Task: estimate the DFT (r2SCAN) result for K2 Mo6 O24 Sr1 Th2 [P-1].
Answer: electrons per atom (filled shells, K 3p) 6.0, band centre from the valence band top (filled shells, K 3p) -11.33 eV, electrons per atom (filled shells, Th 6d) 1.3, band centre from the valence band top (filled shells, Th 6d) -3.39 eV, electrons per atom (filled shells, Th 5f) 0.6 and band centre from the valence band top (filled shells, Th 5f) -2.16 eV

Q: What does DFT (r2SCAN) give for Ga5 Ir2 La1 [Immm]?
A: The electrons per atom (filled shells, Ga 4s) is 1.1, the band centre from the Fermi level (filled shells, Ga 4s) is -6.83 eV, the electrons per atom (filled shells, Ga 4p) is 2.0 and the band centre from the Fermi level (filled shells, Ga 4p) is -3.78 eV.

Task: estimate the r2SCAN+rVV10 result for C4H10INO [P21/c].
Answer: electrons per atom (filled shells, C 2p) 2.8, band centre from the valence band top (filled shells, C 2p) -5.80 eV, electrons per atom (filled shells, H 1s) 0.6, band centre from the valence band top (filled shells, H 1s) -5.86 eV, electrons per atom (filled shells, O 2p) 4.2 and band centre from the valence band top (filled shells, O 2p) -3.92 eV

Task: estimate the DFT (r2SCAN) result for Rh4 Sn1 Y5 [P4/mmm].
Answer: electrons per atom (filled shells, Sn 5p) 2.8 and band centre from the Fermi level (filled shells, Sn 5p) -2.49 eV

Q: What does DFT (r2SCAN) give for Co1 Ge1 Sm1 [Pnma]?
A: The electrons per atom (filled shells, Sm 5d) is 2.4, the band centre from the Fermi level (filled shells, Sm 5d) is -2.32 eV, the electrons per atom (filled shells, Co 3d) is 7.8, the band centre from the Fermi level (filled shells, Co 3d) is -2.03 eV, the electrons per atom (filled shells, Ge 4s) is 1.4 and the band centre from the Fermi level (filled shells, Ge 4s) is -8.89 eV.

Q: What does DFT (r2SCAN) give for Zn6GaAl12 [R-3]?
A: The electrons per atom (filled shells, Al 3p) is 2.4 and the band centre from the Fermi level (filled shells, Al 3p) is -4.54 eV.

Q: What does DFT (r2SCAN) give for Al1 La4 Ni1 [P2_1/m]?
A: The electrons per atom (filled shells, Al 3p) is 2.1 and the band centre from the Fermi level (filled shells, Al 3p) is -1.24 eV.

Task: estimate the r2SCAN+rVV10 result for C15H13N5O [P-1].
Answer: electrons per atom (filled shells, N 2p) 3.3 and band centre from the valence band top (filled shells, N 2p) -4.40 eV

Task: estimate the DFT (r2SCAN) result for Ge3 La2 P1 Ru4 [P4mm].
Answer: electrons per atom (filled shells, Ge 4s) 1.3, band centre from the Fermi level (filled shells, Ge 4s) -9.26 eV, electrons per atom (filled shells, Ge 4p) 2.7, band centre from the Fermi level (filled shells, Ge 4p) -3.44 eV, electrons per atom (filled shells, P 3p) 3.4 and band centre from the Fermi level (filled shells, P 3p) -4.70 eV

Q: What does DFT (r2SCAN) give for Sc4NiPt2Zn [R-3m]?
A: The electrons per atom (filled shells, Zn 3d) is 9.9 and the band centre from the Fermi level (filled shells, Zn 3d) is -7.57 eV.

Q: What does DFT (r2SCAN) give for P3 Re1 [Pnma]?
A: The electrons per atom (filled shells, Re 5d) is 6.2, the band centre from the valence band top (filled shells, Re 5d) is -3.11 eV, the electrons per atom (filled shells, P 3p) is 3.4 and the band centre from the valence band top (filled shells, P 3p) is -5.12 eV.

Task: estimate the DFT (r2SCAN) result for Al4 Ga3 Pt1 Sr2 [P-4m2].
Answer: electrons per atom (filled shells, Al 3p) 2.2 and band centre from the Fermi level (filled shells, Al 3p) -3.40 eV

Q: What does DFT (r2SCAN) give for Au10 Ba1 In1 [Pmmm]?
A: The electrons per atom (filled shells, In 5p) is 1.9 and the band centre from the Fermi level (filled shells, In 5p) is -3.68 eV.

Q: What does DFT (r2SCAN) give for Pt6Cu5Sn [Cmmm]?
A: The electrons per atom (filled shells, Pt 5d) is 9.1, the band centre from the Fermi level (filled shells, Pt 5d) is -3.17 eV, the electrons per atom (filled shells, Cu 3d) is 9.7, the band centre from the Fermi level (filled shells, Cu 3d) is -2.37 eV, the electrons per atom (filled shells, Sn 5s) is 1.4 and the band centre from the Fermi level (filled shells, Sn 5s) is -8.66 eV.

Q: What does DFT (r2SCAN) give for LaRuAl3 [P63/mmc]?
A: The electrons per atom (filled shells, La 5d) is 2.4, the band centre from the Fermi level (filled shells, La 5d) is -2.54 eV, the electrons per atom (filled shells, La 4f) is 0.2, the band centre from the Fermi level (filled shells, La 4f) is -1.35 eV, the electrons per atom (filled shells, Ru 4d) is 7.7 and the band centre from the Fermi level (filled shells, Ru 4d) is -2.90 eV.

Task: estimate the DFT (r2SCAN) result for Ca2 Ni3 Si2 [Pmma].
Answer: electrons per atom (filled shells, Ni 3d) 9.0, band centre from the Fermi level (filled shells, Ni 3d) -2.04 eV, electrons per atom (filled shells, Si 3p) 3.6 and band centre from the Fermi level (filled shells, Si 3p) -3.09 eV

Task: estimate the r2SCAN+rVV10 result for C18H10Cl2O2 [P-1].
Answer: electrons per atom (filled shells, Cl 3p) 5.1 and band centre from the valence band top (filled shells, Cl 3p) -2.68 eV

Q: What does r2SCAN+rVV10 give for Ge1 In1 Te3 [P2_1/m]?
A: The electrons per atom (filled shells, Te 5s) is 1.8, the band centre from the Fermi level (filled shells, Te 5s) is -10.90 eV, the electrons per atom (filled shells, Te 5p) is 4.2 and the band centre from the Fermi level (filled shells, Te 5p) is -2.46 eV.

Q: What does DFT (r2SCAN) give for Ce1 N4 Sr2 Th1 [P2/m]?
A: The electrons per atom (filled shells, Ce 5d) is 1.8, the band centre from the valence band top (filled shells, Ce 5d) is -1.85 eV, the electrons per atom (filled shells, Ce 4f) is 0.9, the band centre from the valence band top (filled shells, Ce 4f) is -0.88 eV, the electrons per atom (filled shells, Th 6d) is 1.8 and the band centre from the valence band top (filled shells, Th 6d) is -1.91 eV.

Task: estimate the DFT (r2SCAN) result for Mn1 Pd1 Zn2 [I4/mmm].
Answer: electrons per atom (filled shells, Mn 3d) 5.6, band centre from the Fermi level (filled shells, Mn 3d) -3.30 eV, electrons per atom (filled shells, Pd 4d) 9.5, band centre from the Fermi level (filled shells, Pd 4d) -3.58 eV, electrons per atom (filled shells, Zn 3d) 10 and band centre from the Fermi level (filled shells, Zn 3d) -7.64 eV

Q: What does r2SCAN+rVV10 give for Ac6 Ge2 Mg1 S14 [P3]?
A: The electrons per atom (filled shells, S 3p) is 4.7 and the band centre from the valence band top (filled shells, S 3p) is -1.90 eV.

Q: What does DFT (r2SCAN) give for Ru2 Sc1 Ti1 [P4/mmm]?
A: The electrons per atom (filled shells, Sc 3d) is 1.9, the band centre from the Fermi level (filled shells, Sc 3d) is -2.05 eV, the electrons per atom (filled shells, Ti 3d) is 2.7, the band centre from the Fermi level (filled shells, Ti 3d) is -1.97 eV, the electrons per atom (filled shells, Ru 4d) is 7.5 and the band centre from the Fermi level (filled shells, Ru 4d) is -2.07 eV.

Task: estimate the r2SCAN+U result for Co1 Fe1 O12 V4 [P1].
Answer: electrons per atom (filled shells, O 2p) 4.8 and band centre from the valence band top (filled shells, O 2p) -4.17 eV

Q: What does r2SCAN+rVV10 give for Rb5Br2Cl3 [C2/m]?
A: The electrons per atom (filled shells, Rb 4p) is 6.0, the band centre from the valence band top (filled shells, Rb 4p) is -8.64 eV, the electrons per atom (filled shells, Br 4p) is 5.8, the band centre from the valence band top (filled shells, Br 4p) is -0.42 eV, the electrons per atom (filled shells, Cl 3p) is 5.8 and the band centre from the valence band top (filled shells, Cl 3p) is -0.51 eV.

Q: What does DFT (r2SCAN) give for Bi1 Gd1 O6 Ra1 Sr1 [C2/c]?
A: The electrons per atom (filled shells, Gd 5d) is 1.3, the band centre from the valence band top (filled shells, Gd 5d) is -2.19 eV, the electrons per atom (filled shells, Gd 4f) is 7.1, the band centre from the valence band top (filled shells, Gd 4f) is -1.88 eV, the electrons per atom (filled shells, Bi 6s) is 1.0 and the band centre from the valence band top (filled shells, Bi 6s) is -8.22 eV.

Q: What does r2SCAN+rVV10 give for CdCl2·2H2O [C2/m]?
A: The electrons per atom (filled shells, Cd 4d) is 10, the band centre from the valence band top (filled shells, Cd 4d) is -6.14 eV, the electrons per atom (filled shells, O 2p) is 5.1, the band centre from the valence band top (filled shells, O 2p) is -3.78 eV, the electrons per atom (filled shells, H 1s) is 0.3 and the band centre from the valence band top (filled shells, H 1s) is -6.77 eV.

Task: estimate the r2SCAN+rVV10 result for Ag2(SH)Cl [P4mm].
Answer: electrons per atom (filled shells, Cl 3p) 5.7 and band centre from the valence band top (filled shells, Cl 3p) -2.80 eV

Q: What does r2SCAN+U give for O5 U1 V1 [Pbcm]?
A: The electrons per atom (filled shells, O 2p) is 4.6 and the band centre from the valence band top (filled shells, O 2p) is -3.20 eV.

Q: What does r2SCAN+rVV10 give for S1 Se2 Y2 [Immm]?
A: The electrons per atom (filled shells, Y 4d) is 1.8, the electrons per atom (filled shells, Se 4p) is 4.7, the band centre from the valence band top (filled shells, Se 4p) is -1.80 eV, the electrons per atom (filled shells, S 3p) is 4.8 and the band centre from the valence band top (filled shells, S 3p) is -2.23 eV.

Q: What does DFT (r2SCAN) give for Ca1 Ge4 Rh6 [P-6m2]?
A: The electrons per atom (filled shells, Rh 4d) is 8.4, the band centre from the Fermi level (filled shells, Rh 4d) is -2.53 eV, the electrons per atom (filled shells, Ge 4s) is 1.4, the band centre from the Fermi level (filled shells, Ge 4s) is -9.33 eV, the electrons per atom (filled shells, Ge 4p) is 2.7 and the band centre from the Fermi level (filled shells, Ge 4p) is -3.94 eV.

Q: What does DFT (r2SCAN) give for Fe1 Rh8 [I4/mmm]?
A: The electrons per atom (filled shells, Fe 3d) is 6.4, the band centre from the Fermi level (filled shells, Fe 3d) is -3.66 eV, the electrons per atom (filled shells, Rh 4d) is 8.2 and the band centre from the Fermi level (filled shells, Rh 4d) is -3.08 eV.

Task: estimate the DFT (r2SCAN) result for Co1 P2 Sc6 [P-62m].
Answer: electrons per atom (filled shells, Sc 3d) 1.9, band centre from the Fermi level (filled shells, Sc 3d) -1.77 eV, electrons per atom (filled shells, Co 3d) 7.9, band centre from the Fermi level (filled shells, Co 3d) -1.94 eV, electrons per atom (filled shells, P 3p) 4.1 and band centre from the Fermi level (filled shells, P 3p) -3.69 eV